Simulation summary

PBE run on rhombohedral CrBr3, two-dimensional (2D) nanosheet, number of layers: 2 finished: electron affinity = 4.7 eV
HSE06 run on SnGeBi4Se8 (space group #8), two-dimensional (2D) nanosheet, 1-layer finished: calculated band gap = 0.2 eV
PBE0@PBE run on hafnium tin sulfide (HfSnS4) (space group #88), (110) surface plane, 6.6 Å thick film finished: ionization potential = 6.4 eV
revPBE run on VO2(R) finished: calculated band gap = 0.0 eV [experiment: VO2 (monoclinic, P21/c): band gap = 0.7 eV (low-temperature semiconducting phase)]
LDA run on gamma-CuTi (space group #129), (001) surface plane, 11.7 Å thick film finished: work function = 4.3 eV
PBE run on iron nickel boride (FeNiB2) (space group #38), (010) surface plane, 8.8 Å thick film finished: density of states within about 0.2 eV of the Fermi level = 0.527 states/eV per atom, spin polarisation near the Fermi level = -17.18 %, largest spin moment on one atom = 2.036 μB
HSE06 run on indium phosphide (InP), (110)-oriented film, ~8 Å thick, outermost P replaced by As finished: calculated smallest direct gap = 1.739 eV
WC run on lithium tantalum niobium oxide (Li2TaNbO6) (space group #146), Zr at the Ta position (Zr(Ta)), on 1 of 4 sublattice sites finished: calculated widest gap near the Fermi level = 3.312 eV, calculated gap between filled and empty levels = 0.000 eV
HSEsol run on beta-cristobalite SiO2 (space group #122), (110) surface plane, 5.3 Å thick film finished: calculated band gap = 5.9 eV [experiment: bulk SiO2 (phase not stated): band gap = 9.0 eV (300 K)]
GFN1-xTB (tight binding) run on Si5Ge3 (space group #215), Sb at the Si position (Sb(Si)) (next to 4 Si), on 1 of 40 sublattice sites finished: calculated widest gap near the Fermi level = 0.321 eV, calculated gap between filled and empty levels = 0.000 eV
PBEsol+SOC run on Nb-W compound NbW (space group #65), (010) surface plane, 11.4 Å thick film finished: work function = 4.7 eV
r²SCAN+rVV10 run on manganese vanadium oxide (Mn2V2O7) (space group #12), neutral O monovacancy (v(O)) (3-fold site), vs. pure elements, 33 atoms/cell (remark: doubtful: it includes the strain energy of another functional's geometry) finished: defect formation energy = 4.5 eV
r2SCAN run on InGaAlP3 (space group P3m1), (11-20) surface, 8.0 Å film (remark: doubtful: it includes the strain energy of another functional's geometry) finished: surface energy = 0.8 J/m²
PBEsol run on ZnGeN2 (space group #156), Sb at the Ge position (Sb(Ge)), on 1 of 9 sublattice sites (remark: doubtful: the moment doesn't fit the electron count, so bands are partly filled on this k-mesh) finished: calculated gap between filled and empty levels = 0.000 eV
PBEsol run on Sc2GeSiO7 (space group #8) finished: density = 3.824 g/cm³, mean distance to the nearest neighbour = 1.753 Å, lattice constant b = 8.613 Å, lattice constant c = 4.823 Å, β of the conventional cell = 102.4 °, mean distance from Sc to its 6 nearest neighbours = 2.120 Å
LDA run on Nb3TaLi2Na2O12 (space group #146) (remark: doubtful: the cell and its end members may not have kept one structure) finished: energy of mixing from NaLiNb2O6 and NaLiTa2O6 in the R3 structure = 0.981 meV/atom